{"compound": "RbOH·3H2O", "space_group": "Amm2", "method": "r2SCAN+rVV10", "formation energy [eV/atom]": -1.20}
{"compound": "WFeB", "space_group": "P-62m", "method": "DFT (PBE)", "volume [Å³/atom]": 10.5}